Calculated properties

1. Ni2Co6Fe (Immm), (001) surface, 10.5 Å thick layer: r2SCAN work function 4.49 eV
2. Ni6PtFe7 (P4/mmm): EAM (force field) elastic constant C44 100.2 GPa, Poisson's ratio (Hill average) 0.348